First-principles data

beta-gallium oxide (C2/m), Mo-on-Ga substitution (Mo$_{Ga}$), Ga(tetrahedral) site, defect charge +1, total spin moment 2 μ$_B$, carrier scattering neglected, n$_d$ = 1e20 cm⁻³
functional: r2SCAN + T-matrix and Boltzmann transport
remark: this method missed its lab check on dopants that give free carriers; the defect's scattering is probably a little low; leaves out scattering by the defect's spin or reorientation
mode-averaged phonon-defect scattering rate at 1.5 THz with only the interatomic force constants (IFCs) perturbed: 35 ns⁻¹
mode-averaged phonon-defect scattering rate at 2 THz with only the interatomic force constants (IFCs) perturbed: 150 ns⁻¹
mode-averaged phonon-defect scattering rate at 3 THz with only the interatomic force constants (IFCs) perturbed: 81 ns⁻¹
mode-averaged phonon-defect scattering rate at 4 THz with only the interatomic force constants (IFCs) perturbed: 50 ns⁻¹
mode-averaged phonon-defect scattering rate at 6 THz with only the interatomic force constants (IFCs) perturbed: 43 ns⁻¹

initially bare Mo(110), then modified (added Cl: 1.2 per nm²), recoil ejection of Cl from the surface, kick along the outward normal to the Cl atom, which has 3 Cl-Mo bonds to the surface and is outermost, 0.84 nm² cell at 0 K
functional: r²SCAN
remark: this method missed its lab check on differences between elements' cohesive energies
energy to remove a neutral Cl atom to infinity without relaxation: 4.42 eV

clean InN(000-1)-2×2 with In adatoms, reaction AlCl3(g) → AlCl2* + Cl* (dissociative adsorption; AlCl2 goes to the N rest atom and Cl to the In adatom) at an adatom and the nearest rest atom (bare In and bare N), 1.30 nm² cell
functional: RPBE//r2SCAN+rVV10
remark: not checked against measurements
adsorption energy prior to reaction, negative for binding: -2.83 eV
E(product) − E(separated reactants): -3.08 eV

amorphous In-Ga-O with In:Ga = 1:5, O atom (bonded to 3 Ga; 2.66 Å from the defect) at an O vacancy holding one H (charge -1; as H on metal; the missing O was bonded to 1 In and 2 Ga; nearest metals Ga at 1.4 Å, Ga at 1.6 Å, In at 2.4 Å, Ga at 2.8 Å and Ga at 3.4 Å)
functional: r²SCAN
remark: not checked against measurements; a learned potential made the glass; metals trap two of the electrons, and in HSE06 such forms are almost never as stable as charge +1; without the cell's charged background, about 0.2 eV higher per unit of positive charge; with the core hole its sign may differ
initial-state O 1s core-level shift (CLS) from the mean O binding energy in the defect-free film: -0.04 eV
initial-state chemical shift of the O 1s XPS binding energy from the same atom's defect-free value: -0.08 eV